According to optB88-vdW//rev-vdW-DF2, the reaction HCOOH* → HCO* + OH* on Ru(0001) precovered with 1.3 hfac per nm² (1.59 nm² cell, hfac: hexafluoroacetylacetonate) (remark: the same calculation in rev-vdW-DF2 missed its lab check on clean surfaces' barriers; the clean surface's cell may differ in width) has an energy of the transition state less that on the clean surface, both relative to the gas of -0.17 eV.

At the RPBE//rev-vdW-DF2 level, the surface reaction N2H4(ads) → 2 NH2(ads) on Ir(111) with 1.9 EtCp per nm² coadsorbed (simulation cell of 1.61 nm² in the surface plane) (remark: the clean surface's cell may differ in width) shows an energy of the transition state less that on the clean surface, both relative to the gas of 0.52 eV.

At the rev-vdW-DF2 level, dissociation of adsorbed HF into F* and H* on Rh(111) at a F precoverage of 11.9 nm⁻² (simulation cell of 1.01 nm² in the surface plane) (remark: this method missed its lab check on clean surfaces' barriers; the barrier may be too high, as the path starts above the reactants' lowest state; a lower path, on which other bonds change too, may exist; only an estimate, as no saddle converged; it binds differently on the clean surface) shows an energy of the transition state less that on the clean surface, both relative to the gas of 1.54 eV.

At the RPBE//rev-vdW-DF2 level, the step Mo(CH2CHCH2)4* + H* → Mo(CH2CHCH2)3* + CH3CHCH2* on Mo(110) with a preadsorbed H coverage of 11.4 nm⁻² (simulation cell of 1.75 nm² in the surface plane) (remark: the barrier may be too high, as the path starts above the reactants' lowest state; an earlier saddle may be higher; the clean surface's cell may differ in width; the clean surface's value is doubtful) shows an energy of the transition state less that on the clean surface, both relative to the gas of 1.68 eV.